Calculated properties

isolated slab with 6 metal-atom layers built from bulk P21/c ZrO2 in the (001) orientation, 2×1 lateral cell (54 Å²), no adsorbates, 1 substitutional Zn at Zr sites and 1 V_O, dopants in the subsurface cation layer by PBEsol on r2SCAN+rVV10 geometries (remark: not checked against measurements) → energy of solution with wurtzite ZnO as reactant and monoclinic ZrO2 as product 0.976 eV per Zn, change in E_vac(dopant side) − E_vac(far side) due to doping -0.10 eV